Calculated properties

formula & case & functional & remark & result \\
\hline
Si–O bond cleavage in Si(OH)$_3$-OSi(OH)$_3$ (a cluster model of SiO$_2$) by H$_3$PO$_4$ together with H$_3$O⁺ in aqueous solution & 3 further explicit waters, etchant at 1 mol/L, its parts already together, associative path & ωB97M-V/C-PCM//B3LYP-D4 & this method missed its lab check; the change with temperature is unreliable & log10 of the Eyring rate per bond in s⁻¹ (80 °C, 1 mol/L of preassociated etchant) -0.7; log10 of the Eyring rate per bond in s⁻¹ (160 °C, 1 mol/L of preassociated etchant) -0.5 \\
F⁻ attack on a SiF$_3$-OSiH$_3$ cluster representing SiO$_2$ with Si–O bond rupture in aqueous medium & no further explicit waters, etchant at 1 mol/L, associative path & DLPNO-CCSD(T)/CBS//B3LYP-D4 plus ωB97M-V/SMD solvation & this method missed its lab check; the change with temperature is unreliable; rough, as its top isn't a saddle; with so few waters the barrier may be far off & log10 of the Eyring rate per bond in s⁻¹ (80 °C, 1 mol/L of etchant) -8.1 \\